rev-vdW-DF2//r2SCAN+rVV10 gives the reaction SiH2Cl* → SiH2* + Cl* (decomposition of an adsorbed fragment; the group's Cl moves to a surface Ge atom that is three or more bonds from its site, and its Si atom bonds to a surface Ge atom that is two bonds from its site) at the two atoms of one dimer (Ge-SiH2Cl and Ge-Cl) on otherwise clean Ge(001)-2×1 (2.56 nm² cell) (remark: r2SCAN+rVV10 missed its lab check on barriers; a higher saddle may lie on the way; a state with two lone dangling bonds may have a lower, spin-polarized form; other bonds change too) an activation barrier of 1.15 eV and a reverse barrier height E_b,rev of 0.41 eV.
RPBE//r2SCAN+rVV10 gives the reaction O-Ti(OiPr)3* + H2O → O-Ti(OH)(OiPr)2* + iPrOH (co-reactant's ligand exchange; following O-H* + Ti(OiPr)4 → O-Ti(OiPr)3* + iPrOH; the grafted Ti is bonded to one O and one OH of the surface) on anatase TiO2(001) ALD starting surface with 4.7 terminal hydroxyls (OH) per nm² (cell cross-section 1.28 nm² parallel to the surface) (remark: r2SCAN+rVV10 missed its lab check on barriers; a higher saddle may lie on the way; a lower path may exist; other bonds change too; the saddle covers only a later part of the step) a ΔE‡ (from the adsorbed state) of 0.45 eV, a transition-state energy relative to the separated reactants of 0.19 eV, a reverse activation energy from the adsorbed products of 0.10 eV and an effective energy barrier including the desorption step (largest climb from any state to any later state) of 0.45 eV.
RPBE//r2SCAN+rVV10 gives the reaction MoCl5 → MoCl4* + Cl* (dissociative adsorption) on adsorbate-free α-Al2O3(0001) surface (cell cross-section 1.37 nm² parallel to the surface) (remark: r2SCAN+rVV10 missed its lab check on barriers; a lower path may exist; the saddle covers only part of the step) an activation barrier relative to the start of the reaction pathway of 0.25 eV and a transition-state energy relative to the separated reactants of -1.64 eV.
r2SCAN+rVV10 gives the etch step (*N)SiF3 + HF(g) + NH3(g) → *NH + NH3(g) + SiF4(g) (HF breaking the last Si-N back bond, with NH3 as the proton's relay; once the site has reacted with 2 HF) on non-crystalline Si3N4 with areal densities of 4.3 fluorine atoms/nm² and 4.3 NH groups/nm² (surface Si with pre-reaction bonds to F of 1.57, 1.58 and 1.58 Å and to N of 1.67 Å, of which the 1.67 Å one breaks, lateral cell area 1.16 nm²) (remark: this method missed its lab check on barriers; its edge-sharing tetrahedra may be unusually reactive; one patch of a glass that a learned potential made; one site of one small amorphous model; the surface is metastable, as it has a lower form) a barrier height ΔE‡ above the adsorbed pre-reaction complex of 0.57 eV, a transition-state energy relative to the separated reactants of -0.81 eV, a reverse activation energy relative to the adsorbed products of 0.33 eV and an overall E_a (max. rise from any state to a later one, incl. desorption) of 0.93 eV.